Computed values

Formula	Case	Method	Remark	Gallium-71 quadrupolar coupling C_Q [MHz]	Asymmetry ηQ of the quadrupole coupling tensor
amorphous oxide of Ga and Zn in the atomic ratio 2:1	Ga atom (with a share of the trapped electrons; neighbours O at 1.84, 1.91 and 1.95 Å; nearest metal Ga at 2.52 Å; 1.59 Å from the defect) at an O vacancy (charge 0; the missing O was bonded to 2 Ga and 1 Zn; nearest metals Ga at 1.5 Å, Ga at 1.6 Å, Zn at 2.4 Å, Zn at 3.1 Å and Ga at 3.2 Å)	LAK on r2SCAN geometries	such values missed their lab check; a learned potential made the glass	16.4	0.81